Computed values

amorphous InGaZnO₄ cooled from the melt at 270 K/ps, H atom (of a hydroxyl; nearest O at 1.017 and 1.56 Å; its O has Ga at 1.89 Å (which has 4 O), Zn at 2.00 Å (4 O), In at 2.48 Å (6 O)) at interstitial H (charge +1; as a hydroxyl; nearest metals Zn at 2.4 Å, In at 2.6 Å, Ga at 2.6 Å, In at 2.8 Å and In at 2.9 Å)
functional: LAK on r²SCAN geometries
remark: such values missed their lab check, which had only other elements; a learned potential made the glass
quadrupole coupling C_Q of ²H: 0.152 MHz
field-gradient asymmetry η: 0.04